Computed values

β-Si3N4(0001) surface with 6.0 NH2 groups and 6.0 NH groups per nm², etch step (*N)2(*NH)SiCl + HCl(g) + H2O(g) → (*N)(*NH)SiCl2 + *NH + H2O(g) (HCl breaking the Si-N back bond (to *N), with H2O as the proton's relay), 1.50 nm² surface cell by HSE06-D3(BJ)//r²SCAN+rVV10 (remark: r2SCAN+rVV10 missed its lab check on barriers; a better way to the gas may need less; a higher saddle may lie on the way; a proton is already shared or passed in the adsorbed state) → overall barrier (largest rise from any state to a later one, desorption included) 3.72 eV
NbC [Fm-3m], in tension along [100], other stresses relaxed by r2SCAN meta-GGA (remark: not checked against measurements; approximate; only a few wavevectors were tested) → true stress at the first instability (by a soft phonon) 24.9 GPa, engineering tensile strain at the first instability 5.4 %
α-cristobalite SiO2(101) with 4.9 single silanols per nm², reaction Mg-O-H* + SiCl4 → Mg-O-SiCl3* + HCl (next cycle's ligand exchange; following O-H* + MgCp2 → O-Mg(C5H5)* + CpH and then O-Mg(C5H5)* + H2O → O-Mg(OH)* + CpH; the grafted Mg is bonded to two O and one OH of the surface), 1.63 nm² cell by rev-vdW-DF2//r²SCAN+rVV10 (remark: r2SCAN+rVV10 missed its lab check on barriers; a higher saddle may lie on the way; the starting surface has a lower form) → activation barrier (largest rise from a minimum to a saddle) 0.37 eV, transition-state energy (relative to the separated reactants) -0.92 eV, reverse barrier (from an intermediate) 0.17 eV, overall barrier (largest rise from any state to a later one, desorption included) 0.65 eV
clean Co(0001), C atom (bonded to H and 2 C; one of 5 alike) of intact adsorbed MgCp2, adsorbate coverage of 1.19 per nm² by r²SCAN on r²SCAN+rVV10 geometries (remark: partly dissociated, with a bond stretched by over 18%; at best metastable, as a reacted form is lower) → Bader charge of C (ground state) -0.09 e, Bader charge of C (with the core hole, counting its charge) -1.28 e, adsorbate's gain of Bader electrons with the core hole (which overstates the charge transfer) 0.70, range of the initial-state C 1s shifts over the like atoms (highest less lowest) 0.19 eV